Calculated properties

| Compound | Space group | Method | Remark | K<sub>0</sub> [GPa] | experiment |
|---|---|---|---|---|---|
| cubic Sn (tin) | Pm-3m | PET-OMat-S (machine-learned potential) | - | 47 | Sn (β, I41/amd): bulk modulus 58.2 GPa (293 K) |
| MgO | Fm-3m | PBE+D3(BJ) | - | 159 | bulk modulus 163 GPa (300 K, adiabatic) |
| monoclinic Bi<sub>3</sub>Sb | Pm | LDA | - | 41 | - |
| tetragonal Pb<sub>4</sub>AuCo | I422 | MACE-MPA-0 (machine-learned potential) | - | 60 | - |
| tetragonal Hf<sub>2</sub>SrBaO<sub>6</sub> | P4/mmm | PBE | - | 161 | - |
| orthorhombic VWO<sub>4</sub> | Cmmm | PET-OMat-S (machine-learned potential) | doubtful: it relaxed to a cell whose proportions differ from the given one's by over 8% | 211 | - |
| Sc4AlN5 | I4/mmm | PET-OMAD-S (machine-learned potential) | - | 199 | - |
| monoclinic Ga<sub>4</sub>CdZnSe<sub>8</sub> | C2 | PET-MAD-S 1.6 (machine-learned potential) | - | 39 | - |
| tetragonal BeLiAs | P4/nmm | PET-OMat-S (machine-learned potential) | - | 60 | - |
| rhombohedral AlGa | R-3m | MACE-MPA-0 (machine-learned potential) | - | 71 | - |
| monoclinic ZnHgMg<sub>2</sub>S<sub>4</sub> | Cm | PET-OMat-S (machine-learned potential) | - | 56 | - |
| tetragonal Ga<sub>2</sub>InB<sub>2</sub>N<sub>5</sub> | I-4m2 | PET-MAD-S 1.6 (machine-learned potential) | - | 231 | - |